According to HSE06, ZrPdAuTl in F-43m, no. 216 has a density of states N(E) averaged over approximately EF ± 0.2 eV of 0.302 states/eV per atom and a mean carrier speed at the Fermi energy of 8.270 10⁵ m/s.
At the vdW-DF2 level, MnFe5Pt2 in Pmmm (remark: doubtful: it relaxed to a cell whose proportions differ from the given one's by over 8%) shows a density of states N(E) averaged over approximately EF ± 0.2 eV of 0.884 states/eV per atom, a spin polarization around the Fermi energy of -52.17 % and a maximum spin magnetic moment on a single atom of 3.409 Bohr magnetons.
According to HISS, Ba3Cu2P4 in C2/m, no. 12 (on the lattice of Ba3Ag2P4) has a density of states N(E) averaged over approximately EF ± 0.2 eV of 0.154 states/eV per atom.
At the LDA level, NiCu4Al2 in R-3m, no. 166 shows a density of states N(E) averaged over approximately EF ± 0.2 eV of 0.368 states/eV per atom.
At the HSE06 level, Cd2HgSeTe2 in Imm2, no. 44 shows a density of states N(E) averaged over approximately EF ± 0.2 eV of 0.302 states/eV per atom.
According to LDA, Ca5PdAg4 in P4/mmm, no. 123 (+1% uniaxial strain along [100], other dimensions held) has a density of states N(E) averaged over approximately EF ± 0.2 eV of 0.588 states/eV per atom, an E(ε) − E(0) of 0.633 meV atom⁻¹ and a σ_uniaxial (tensile > 0) of 0.730 GPa.
According to PBEsol+SOC, V2InO6 in C2/m, no. 12 has a density of states N(E) averaged over approximately EF ± 0.2 eV of 0.360 states/eV per atom, a maximum spin magnetic moment on a single atom of 0.499 Bohr magnetons and a magnitude of the largest atomic orbital magnetic moment of 0.009 Bohr magnetons.
At the LDA level, Sc3CoGa3Ge2 in P-62m, no. 189 shows a density of states N(E) averaged over approximately EF ± 0.2 eV of 0.291 states/eV per atom.
At the optB88-vdW level, RuIrCo in P3m1, no. 156 (at 4 GPa) shows a density of states N(E) averaged over approximately EF ± 0.2 eV of 1.087 states/eV per atom, a spin polarization around the Fermi energy of 2.71 % and a maximum spin magnetic moment on a single atom of 1.373 Bohr magnetons.
According to v2-sregTM, V2AlB2 in Cmmm, no. 65 (on the lattice of Mn2AlB2) has a density of states N(E) averaged over approximately EF ± 0.2 eV of 0.754 states/eV per atom, a spin polarization around the Fermi energy of 0.13 % and a maximum spin magnetic moment on a single atom of 0.327 Bohr magnetons.
At the N12-SX level, RuNi3Al4 in P4/mmm, no. 123 shows a density of states N(E) averaged over approximately EF ± 0.2 eV of 0.240 states/eV per atom.
At the r2SCAN level, face-centered cubic Rh (-1% uniaxial strain along [110]) shows a density of states N(E) averaged over approximately EF ± 0.2 eV of 1.255 states/eV per atom, a mean carrier speed at the Fermi energy of 6.335 10⁵ m/s, an E(ε) − E(0) of 1.991 meV atom⁻¹ and a σ_uniaxial (tensile > 0) of -4.707 GPa.
At the r2SCAN+D3(BJ)-ATM level, YbPd2Pt in P4/mmm, no. 123 (+1.6% biaxial strain in the (001) plane) (remark: doubtful: the average over energy may be far from the value at the Fermi level itself, and can even change the other way) shows a density of states N(E) averaged over approximately EF ± 0.2 eV of 4.506 states/eV per atom.
At the TPSS level, CaCd in Pnma shows a density of states N(E) averaged over approximately EF ± 0.2 eV of 0.827 states/eV per atom.
At the r2SCAN level, Rh2CoPtAl4 in R-3m (+2% biaxial strain in the (0001) plane) shows a density of states N(E) averaged over approximately EF ± 0.2 eV of 0.221 states/eV per atom, a spin polarization around the Fermi energy of 33.70 % and a maximum spin magnetic moment on a single atom of 1.382 Bohr magnetons.
According to LAK, Rh2In3 in P-3m1, no. 164 has a density of states N(E) averaged over approximately EF ± 0.2 eV of 0.606 states/eV per atom.
According to r2SCAN, CoPtNi3Al3 in P4mm, no. 99 has a density of states N(E) averaged over approximately EF ± 0.2 eV of 0.579 states/eV per atom, a Hill-averaged shear modulus GH of 75.14 GPa, a VRH Young's modulus of 200.2 GPa, an elastic stiffness constant C11 of 252.4 GPa, an elastic stiffness constant C12 of 157.9 GPa and an elastic stiffness constant C13 of 186.2 GPa.
At the rMS-RPBEl level, ZrW2MoC4 in C2/m, no. 12 shows a density of states N(E) averaged over approximately EF ± 0.2 eV of 0.415 states/eV per atom.
At the HSE06 level, La4PtZn2Pd in Pmm2, no. 25 (on the lattice of La4PtNi2Pd) shows a density of states N(E) averaged over approximately EF ± 0.2 eV of 0.801 states/eV per atom.
According to HSE06, NbMoTe4 in Amm2, no. 38 (-1.6% uniaxial strain along [100]) has a density of states N(E) averaged over approximately EF ± 0.2 eV of 0.383 states/eV per atom.
At the WC level, Ca2HfFeO6 in Fm-3m, no. 225 (on the lattice of Ba2HfFeO6) shows a density of states N(E) averaged over approximately EF ± 0.2 eV of 0.394 states/eV per atom, a spin polarization around the Fermi energy of -99.99 % and a maximum spin magnetic moment on a single atom of 1.686 Bohr magnetons.
According to r2SCAN, Sr2WInO6 in Fm-3m, no. 225 (remark: doubtful: the average over energy may be far from the value at the Fermi level itself, and can even change the other way) has a density of states N(E) averaged over approximately EF ± 0.2 eV of 0.759 states/eV per atom.
At the r2SCAN level, hexagonal NbB2 shows a density of states N(E) averaged over approximately EF ± 0.2 eV of 0.325 states/eV per atom, a mean carrier speed at the Fermi energy of 8.587 10⁵ m/s, a Hill-averaged shear modulus GH of 211.2 GPa, a VRH Young's modulus of 512.2 GPa, an elastic stiffness constant C11 of 609.3 GPa and an elastic stiffness constant C12 of 127.3 GPa. In experiments on it, the Young's modulus is 637 GPa (ε, AlB2 type).
According to PBEsol, SrCaCo4C4 in I422, no. 97 has a density of states N(E) averaged over approximately EF ± 0.2 eV of 0.549 states/eV per atom.